DFT results

GaMgScY (F-43m, no. 216) was studied in r2SCAN, where its real part of the relative permittivity at 633 nm equals -0.16 and its imaginary part of the dielectric function at 633 nm equals 26.

Within r2SCAN, Cu12PtPd3 (P4/mmm, no. 123) is found to have a real part of the relative permittivity at 633 nm of -11 and an imaginary part of the dielectric function at 633 nm of 17.

Within r2SCAN, CaMgCu2 (Pnma) is found to have a real part of the relative permittivity at 633 nm of -16 and an imaginary part of the dielectric function at 633 nm of 8.8.

Mg5Ir2Cu (Pbam) was studied in r2SCAN, where its real part of the relative permittivity at 633 nm equals -8.2 and its imaginary part of the dielectric function at 633 nm equals 15.